First-principles data

formula, space group, case, theory, remark, substitution energy E_sub [eV]
Pb3ZrTi2O9, Cmm2, "Sb at the Ti position (Sb_Ti), sublattice concentration 1/4", GGA-PBEsol, doubtful: it includes the strain energy of another functional's geometry, 7.28
Ba2HfZrO6, P4/mmm, "N at the O position (N_O) (next to 2 Hf), sublattice concentration 1/18", SevenNet-0 (machine-learned potential), -, 5.15